Computed values

| compound | space group | theory | formation energy per atom [eV/atom] |
|---|---|---|---|
| cubic YGaPb | F4̄3m | LDA | -0.26 |